DFT results

Q: What does r2SCAN give for Al substituting for Ir at the Σ5 (310)[001] symmetric tilt grain boundary in CsCl-type IrAl (substituting for Ir 2.1 Å from the boundary plane, one antisite atom per 0.85 nm²) (remark: not checked against measurements)?
A: The energy change on moving the solute from a substitutional site in bulk IrAl to the segregation site is -0.52 eV.